First-principles data

We ran CCSD(T)//ωB97X-D3(BJ) on the gas-phase protolysis TaHBr4 + H2 → TaH2Br3 + HBr (remark: the same calculation in ωB97M-V missed its lab check on transition metals' reaction enthalpies) and found that its reaction enthalpy ΔHr (298 K) is 132.7 kJ mol⁻¹. We ran PBEsol on the Sn_n cluster (n = 6) adsorbed on a 1T-phase PtSe2 monolayer (adsorbed without reacting with the surface) (remark: the same calculation in r2SCAN+rVV10 missed its lab check) and found that its heaped or upright minus flat-lying energy difference is -0.91 eV. When an O atom (bonded to C; one of 4 alike) of intact adsorbed Mo(CO)6 on F-terminated monoclinic HfO2(001) (7.6 bridging F/nm²) (coverage = 0.95/nm2) is calculated with PBEsol ΔSCF on r2SCAN+rVV10 geometries (remark: not checked against measurements; one of several forms of this termination; the surface is metastable, as it has a lower form), the ΔEB(O 1s) vs. O bonded to C in gas-phase molybdenum hexacarbonyl is 0.04 eV. We ran LAK on r2SCAN geometries on an O atom (bonded to 3 In and 1 Ga; 3.50 Å from the defect) at an O vacancy holding two H (charge 0; as two H on metals; the missing O was bonded to 2 Ga and 1 Zn; nearest metals Ga at 1.6 Å, Ga at 2.1 Å, Zn at 2.1 Å, Ga at 3.2 Å and In at 3.5 Å) in amorphous In-Ga-Zn oxide (In:Ga:Zn = 10:1:1) (remark: such values missed their lab check; a learned potential made the glass; includes a lasting rearrangement of the glass) and found that its nuclear quadrupole coupling constant C_Q of ¹⁷O is -2.58 MHz. When a surface As atom (bonded to 3 Ga, and to Zr of the adsorbate; 0.2 Å below the adsorbate-free surface's top heavy atom) beside intact adsorbed Zr(NMe2)4 on bare GaAs(110) (coverage 0.74 per nm²) is calculated with PBEsol ΔSCF on r2SCAN+rVV10 geometries (remark: its lab check passed, but had no case like this; its calibration, in a metal, may not carry over), the As 3d5/2 BE (vs. E_vac of the adsorbate-free surface, one-point calibration to experiment) is 45.39 eV. When MgZnO2 (Pmc21) with Mo on 3.12% of the Zn sites (6.6×10²⁰ cm⁻³) (ordered alloy, periodic array of neutral dopants, at the undoped r2SCAN lattice, site symmetry 1, no spin-orbit coupling) is calculated with r2SCAN (remark: not checked against measurements; another form is close in energy, and other methods may prefer it), the band center of the lowest majority-spin Mo d-derived CB state above the valence-band maximum is 2.65 eV, the onset of the lowest majority-spin Mo d-derived states in the conduction band above the VBM is 2.51 eV, the top of the lowest majority-spin Mo d level in the conduction band above the valence band edge is 2.82 eV, the occupancy of the lowest majority-spin Mo d level in the conduction band is 100 % and the percentage of the lowest majority-spin Mo d level in the conduction band residing on Mo is 67 %. When the etch step (*Si)2(*SiH)Si(OH) + OH(g) → Si-O-Si, with the radical bridging the two atoms whose bond has parted (OH• breaking the Si-Si back bond) on Si(100) 2×1 with both atoms of every dimer bearing one H (cell area 1.18 nm²) is calculated with HSE06-D3(BJ)//r2SCAN+rVV10 (remark: not checked against measurements), the ΔE_rxn (separated reactants → product) is -2.21 eV. We ran DD-r2SCAN on F at an interstitial site next to a Fe substitutional on Ga in GaN (total spin moment of 3 μB in the +1 charge state and 4 μB in the 0 charge state, with a metastable structure in the +1 charge state) (remark: the same atoms are lower as another defect; the pair isn't bound at some charges; such values missed their lab check) and found that its effective vibrational quantum ħΩ at charge +1 along the generalized coordinate Q between charge states +1 and 0 is 28 meV, its energy released on relaxing charge state 0 from the equilibrium geometry of charge state +1 to its own is 0.50 eV, its SHR in charge state 0, from the geometry of charge state +1 is 11, its effective vibrational quantum ħΩ at charge 0 along the generalized coordinate Q between charge states +1 and 0 is 38 meV and its emission FWHM at 0 K for electron capture in charge state +1 is 0.41 eV. We ran PBEsol on Ti at an interstitial site in C-type Sc2O3 (ground-state configuration along the migration path) (remark: the supercell may bias an open shell's anisotropy; not checked against measurements) and found that its lowest principal value of the elastic dipole tensor for q = +2, EF = E_VBM (positive = expansive) is 11.1 eV, its intermediate principal value of the elastic dipole tensor (positive = expansive) for charge state +2, Fermi level at the VBM is 11.1 eV and its most positive principal value of the elastic dipole tensor for charge state +2, Fermi level pinned at the VBM (positive for an expansive defect) is 14.7 eV. We ran rev-vdW-DF2 on an ordered monolayer of the sulfonic acid C4H10O3S (R-SO3H → RSO3* + ½ H2, R = butyl) on clean Pt(111) (5 molecules per square nanometre, with 1 in the computational cell) (remark: this kind of calculation missed its lab check; includes a rearrangement of the surface) and found that its ML thickness (top atom of uncoated substrate to top atom of film, leaving out H) is 7.4 Å. We ran HSE06 on Zn on Al's site near the interface of amorphous Al2O3 on amorphous InGaZn4O7 (1.9 Å into the amorphous Al2O3 from interface 2, at a site bonded to 5 O) (remark: one site in one model) and found that its integrated spin density in charge state -1 is 0.00 μ_B, its nearest-neighbour distance of the Zn atom (Zn–O), q = -1 is 1.979 Å and its q_IAO(Zn), charge state -1 is 1.53 e. When an O atom (neighbours Zn at 1.94 Å (which has 4 O), Ga at 1.95 Å (5 O), Zn at 2.00 Å (5 O), Zn at 2.06 Å (5 O)) in non-crystalline Ga-Zn oxide of metal composition Ga:Zn = 1:2 (melt-quench model no. 3, without defects) is calculated with LAK ΔSCF on r2SCAN geometries (remark: not checked against measurements; a learned potential made the glass), the O 1s binding energy relative to the average for oxygen in the defect-free film is -0.57 eV. We ran r2SCAN-D4/SMD//B3LYP-D4 on GeH(GeH3)(OH)-GeH3 as a germanium cluster model, Ge-Ge bond oxidized by H2O2(aq) with F⁻(aq) (explicit solvation +3 H2O, 1 M etchant, components pre-bound, alternative to the lowest path located, stepwise oxidation) (remark: this method missed its lab check; ωB97M-V's barriers for Ge and SiGe are far above those from measured etch rates) and found that its maximum Gibbs energy rise from the reactants or any minimum to a later transition state at 25 °C is 96.7 kJ mol⁻¹. We ran r2SCAN+rVV10 on the Co adatom on single-layer 1T-PtS2 (remark: may depend on the cell and k-mesh) and found that its shortest distance to an S atom at the transition state of the lowest-barrier hop is 2.18 Å, its perpendicular height at the transition state for the most favourable hop, referenced to the clean surface's highest atom is 1.29 Å, its q_Bader(TS), lowest-barrier hop is 0.66 e and its magnitude of the adatom's Hirshfeld spin moment at the transition state of the lowest-barrier hop is 2.06 μ_B. We ran ωB97M-V/SMD//B3LYP-D4 on the aqueous cleavage of the Sn-O bond of Sn(OH)3-OSn(OH)3 (a cluster model of SnO2) by H3PO4 (6 further explicit waters, etchant at 1 mol/L, a path on which the metal first binds the new group) (remark: this method missed its lab check; includes the metal's uptake of water; the metal may hold too few waters; forms with a further bridge, which can be much lower, were left out) and found that its ΔGRC relative to isolated reactants (T = 25 °C) is -125.4 kJ mol⁻¹, its Gibbs free energy change at 25 °C from the separated reactants to transition state 1 (Sn-O bond-forming step) is -77.1 kJ mol⁻¹, its free energy at 25 °C of the intermediate with the bond unbroken and a new non-aqua ligand on the metal centre, relative to the isolated reactants is -133.8 kJ mol⁻¹, its relative Gibbs free energy of transition state 2 vs. separated reactants, Sn–O bond forming and Sn–O bond breaking, at 25 °C is -69.1 kJ mol⁻¹ and its Gibbs energy ΔG of the post-reactive complex relative to the reactants at infinite separation (25 °C) is -108.0 kJ mol⁻¹. We ran r2SCAN+rVV10 with HSE06 band edges + a hydrogenic model with r2SCAN's band mass on Br on Te's site in rhombohedral Bi2Te3 in R-3m (on the 3a site with 6 Bi neighbours at a mean 3.27 Å) (remark: spin-orbit coupling matters here, and is left out; this method missed its lab check) and found that its (+/0) donor level above the valence band is 0.84 eV and its (+/0) donor level below the conduction band is 0.00 eV. When the reaction La(C2H5)* + Cl* + C2H6(g) → La(C2H5)2* + HCl(g) at a top La atom (originally bonded to 8 Cl) on LaCl3(10-10) (cell area 1.96 nm²) is calculated with RPBE//r2SCAN+rVV10 (remark: not checked against measurements), the reaction energy for uptake of the ligand is 3.04 eV. When a Li substitutional on Hf in ZrHfO4 in #4 (alloy with an ordered atomic arrangement) is calculated with HSE06, the dNN(Li–O) at q = -3 is 2.01 Å and the off-centre displacement of the Li atom at charge -3 is 0.34 Å. We ran r2SCAN+rVV10 on a shorted capacitor of polar (Pca21) ZrO2 (001) on Ti-ended TiN(111) and under Mo(110) (8 cation planes thick, rock-salt TiN and bcc Mo strained to fit the film, abrupt single-domain model, polarization counted from cubic fluorite, at the bottom electrode) (remark: this method missed its lab check; a band edge is near the Fermi level in r2SCAN+rVV10, so carriers may spill into the film; electrons in the film probably pin an interface's barrier; includes any change in the interface's bonding) and found that its Φn(P away from electrode) − Φn(P toward electrode) is 0.65 eV. When a Sn atom (in a molecule with no bond to the surface; bonded to 4 N) of intact adsorbed Sn(NMe2)4 on β-Si3N4 (0001) with surface densities of 6.0 nm⁻² for NH2 and 6.0 nm⁻² for NH (coverage = 0.67/nm2) is calculated with PBEsol ΔSCF on r2SCAN+rVV10 geometries (remark: its lab check passed, but had no case like this; its calibration, in a metal, may not carry over), the Sn 3d5/2 BE (vs. E_vac of the adsorbate-free surface, one-point calibration to experiment) is 490.91 eV. When the reactant complex of the gas-phase reaction MoH2Cp2 + Si(NH2)(OSiH3)3 → MoH(NHSi(OSiH3)3)Cp2 + H2 (singlet; second reactant: a molecular model of an amino group on oxide; surface modeled: silicon oxynitride) is calculated with ωB97X-D3(BJ), the internuclear distance R(H–H) of the bond created by the reaction is 2.09 Å and the H–H Mayer bond order (bond formed in the reaction) is 0.03. We ran rev-vdW-DF2 on adsorbed NiCl on NiAl(110) (mixed Al/Ni termination, 22.4 Ni/nm² preadsorbed) (A = 0.94 nm²) (remark: the surface itself rearranges; the layer rearranges into a higher form than its reference, and a lower one may exist; an adsorbed state may be short-lived) and found that its minimum Ni(ads)-Ni(surf) bond distance is 2.34 Å, its shortest Cl-Ni distance (adsorbate Cl, surface Ni) is 2.25 Å and its r(Ni–Cl) within the adsorbate is 2.25 Å. We ran r2SCAN on HSE06 geometries on a Fe substitutional on Y in cubic Y2O3 (charge +1, spin 2, on the Y site with 6 O at a mean 2.28 Å, about Ci symmetry, nucleus: O with 1 Fe at 2.24 Å and 3 Y at 2.24 to 2.29 Å, 2.24 Å from the atom with the most spin, mean of 2 alike) (remark: in a test radical the isotropic part was over 25% off the all-electron value) and found that its ¹⁷O hyperfine coupling (Axx + Ayy + Azz)/3 is -13.9 MHz and its ¹⁷O dipolar hyperfine coupling T (A∥ = a_iso + 2T) is -4.41 MHz. When GaP (space group F-43m) doped with 7.7×10²⁰ cm⁻³ Si occupying 3.12% of the P sublattice (neutral dopants on a regular lattice, r2SCAN cell of the dopant-free crystal, SOC off) is calculated with r2SCAN (remark: not checked against measurements), the E_VBM − EF (pristine host, rigid bands, equal hole concentration) is 0.216 eV and the electronic density of states at EF from the undoped band structure, held rigid with the same number of valence band holes is 5.5e+21 per eV per cm³.